First-principles data

When Sc₃Ge₄ (Cmcm, #63) is calculated with PBEsol, harmonic, the lowest optical phonon at Γ (negative if imaginary) by PBEsol is 66 cm⁻¹, the highest phonon at Γ without the LO shift by PBEsol is 280 cm⁻¹, the lowest phonon among the waves that double the cell (negative if imaginary) by PBEsol is -23 cm⁻¹, the most imaginary phonon (negative, or 0 if there is none) by PBEsol is -23 cm⁻¹ and the top of the phonon spectrum by PBEsol is 280 cm⁻¹.